First-principles data

| Formula | Symmetry | Case | Method | Result |
|---|---|---|---|---|
| Li5ReO6 | C2/m | Cd atom occupying a Li lattice site (site 1 of 3), 1 in 20 | DFT (r2SCAN) | lattice parameter a 5.093 Å; lattice constant b 8.770 Å; unit cell dimension c 5.052 Å; average nearest-neighbor distance at the 6-coordinate dopant site 2.235 Å; change in average atomic volume 4.121 % |
| ScCu2InO4 | R-3m | - | DFT-PBEsol | lattice parameter a 3.256 Å; unit cell dimension c 34.33 Å |
| epsilon-indium monoselenide | P-6m2 | Cr atom occupying an In lattice site (site 1 of 2), 6.25% Cr | r²SCAN+rVV10 | lattice parameter a 4.021 Å; unit cell dimension c 16.66 Å; average nearest-neighbor distance at the 4-coordinate dopant site 2.528 Å; change in average atomic volume -0.979 % |
| HfTaGe | I4/mmm | - | DFT (r2SCAN) | lattice parameter a 3.855 Å; unit cell dimension c 14.71 Å; density 13.13 g/cm3; average nearest-neighbor distance 2.752 Å; min. internuclear distance 2.726 Å |
| In12Se15S | R3m | - | r²SCAN+D3(BJ) | lattice parameter a 7.961 Å; unit cell dimension c 38.28 Å |
| CsCl-type RhIn | Pm-3m | Cd atom occupying an In lattice site, 1 in 16 | DFT (r2SCAN) | lattice parameter a 3.203 Å; average nearest-neighbor distance at the 8-coordinate dopant site 2.807 Å; change in average atomic volume -0.150 % |
| YScAgCu | - | thin (110)-oriented layer, about 10 Å thick | DFT-PBEsol | lattice parameter a 4.826 Å; lattice constant b 6.824 Å; average nearest-neighbor distance 2.737 Å; distance between the outermost atomic planes 7.856 Å |
| Zr10Si7 | P-31m | - | DFT (r2SCAN) | lattice parameter a 8.101 Å; unit cell dimension c 5.666 Å |
| Mg4STe3 | Cm | - | DFT-PBEsol | lattice parameter a 7.624 Å; lattice constant b 4.405 Å; unit cell dimension c 14.71 Å; density 3.494 g/cm3; average nearest-neighbor distance 2.652 Å; avg. distance from Mg to its 4 NNs 2.709 Å |
| Zr5Ge3 | P63/mcm | Sn substituting for Zr (8-fold site), 1 in 20 | DFT (r2SCAN) | lattice parameter a 8.098 Å; unit cell dimension c 5.627 Å; average nearest-neighbor distance at the 8-coordinate dopant site 2.922 Å; change in average atomic volume 0.574 % |
| diamond-cubic Ge | Fd-3m | Bi substituting for Ge, 1 in 32 | DFT (r2SCAN) | lattice parameter a 5.734 Å; average nearest-neighbor distance at the 4-coordinate dopant site 2.722 Å; change in average atomic volume 3.137 % |
| HfZrPt2S8 | P2/m | - | HSE06+D3 | lattice parameter a 8.229 Å; lattice constant b 3.587 Å; unit cell dimension c 8.494 Å; density 6.069 g/cm3; average nearest-neighbor distance 2.428 Å; avg. distance from Zr to its 6 NNs 2.547 Å |